Computed values

With r2SCAN+rVV10, we obtain for Mn3VSe4 (space group Cmm2) a field gradient Vzz (V) of 2.64 ×10²¹ V/m², a field gradient's asymmetry (V) of 0.94, a quadrupole coupling size (V) of 3.32 MHz and a highest NQR line (V) of 0.643 MHz. Calculations on Mg4Te3S (space group Pmn2_1, no. 31) with r2SCAN and r2SCAN+rVV10 (remark: signs depend on the cell's orientation) yield a Pockels coefficient (r33) of -0.44 pm/V, a Pockels coefficient (r51) of -0.25 pm/V, a Pockels coefficient (r42) of -0.24 pm/V, a Pockels coefficient (r23) of -0.23 pm/V and a Pockels coefficient (r13) of -0.17 pm/V.